formula  system  theory  remark  result
(101)-oriented alpha-cristobalite SiO2 with 4.9 Q3 Si-OH surface sites per nm²  band of the antisymmetric deformation of CH3 bonded to Si (6 modes per cell) at the reacting site before the step O-SiMe3* + MgCp2 → O-Mg(C5H5)* + Si(C5H5)Me3 (earlier: SiMe3(NMe2) binds at O-H and loses NMe2 as HNMe2), 1.6 nm² surface cell  r2SCAN+rVV10  not checked against measurements  infrared intensity (per cell, field normal to the surface) 9.0 km/mol
hydroxylated monoclinic HfO2(-111), with 2.3 terminal OH and 2.3 bridging OH per nm²  band of the symmetric C-H stretch of CH3 bonded to Al (one mode per cell) at the reacting site after the step O-H* + AlMe3 → O-AlMe2* + CH4, 1.3 nm² cell  DFT (PBEsol)  not checked against measurements; the product may have lower forms  infrared intensity (per cell, field normal to the surface) 4.2 km/mol
amorphous Al2O3 surface with 7.2 OH groups per nm²  band of the Al-O stretch of OH bonded to Al (mixed with the motion of the slab's own bonds; bend of OH bonded to Al; the lower in wavenumber of 2 such; one mode per cell) at the reacting site before the step O-H* + HfCl4 → O-HfCl3* + HCl, 1.1 nm² surface cell  DFT (PBEsol)  not checked against measurements; one small patch, and a learned potential made the glass; other bonds also changed, which the equation doesn't show; less sure, as it couples to atoms that were held; rough, from few k-points  infrared intensity (per cell, summed over both in-plane directions) 36 km/mol
Si(001)-(2×1) slab with the remaining surface sites passivated by hydrogen  band of the Ge-H stretch of GeH2 bonded to two Si (the higher in wavenumber of 2 such; one mode per cell) at the reacting site before the step Cl* + H* → HCl(g) (with one atom from each of two neighbouring top atoms that aren't dimerised (GeH-Cl and GeH-H); each site atom also has an outer H), 2.4 nm² surface cell  DFT (PBEsol)  not checked against measurements  infrared intensity (per cell, field normal to the surface) 0.8 km/mol